Compound  Space group  Functional  Modulus of rigidity (Hill average) [GPa]  VRH Young's modulus [GPa]  C11 [GPa]  C12 [GPa]  C13 [GPa]  C33 [GPa]
Al₃P₂As  P6₃mc  PET-MAD-S 1.6+D3(BJ) (machine-learned potential)  45.53  114.7  146.0  53.73  36.03  170.2